{"compound": "amorphous InGaZnO4 with a low mass density of 4.75 g cm⁻³", "system": "O atom (neighbours In at 2.08 Å (which has 4 O), In at 2.10 Å (5 O), In at 2.23 Å (5 O), In at 2.56 Å (6 O)), pristine structure from quench run 1, 1 eV line broadening, absolute energy scale set by the measured peak of ZnO", "method": "r2SCAN with half a core hole", "remark": "such values missed their lab check; a learned potential made the glass", "onset of the O K-edge absorption (where the cross-section reaches 0.25 Mb) [eV]": 531.41, "centroid of the O K-edge absorption (over 528 to 548 eV) [eV]": 538.41, "peak energy of the O K-edge absorption (1st of 3 peaks) [eV]": 533.0, "peak energy of the O K-edge absorption (2nd of 3 peaks) [eV]": 538.3, "peak energy of the O K-edge absorption (3rd of 3 peaks) [eV]": 540.7}